First-principles data

We ran r2SCAN+rVV10 on the etch step F(g) → F (on the site's own Ge), with the surface's Ge-Si and Ge-F parted, and Si-F formed (the first reaction of F• near the Ge-Si back bond of (*Si)GeF3; once the site has reacted with 2 F2) on Si0.5Ge0.5(100)-(2×1), with one F on each dimer atom (at a site where one Ge atom starts bonded to F at 1.70, F at 1.75, F at 1.75, F at 2.28, Si at 2.37 Å, 1.22 nm² cell) (remark: one random arrangement of the alloy) and found that its new Ge–F bond length in the product is 1.70 Å.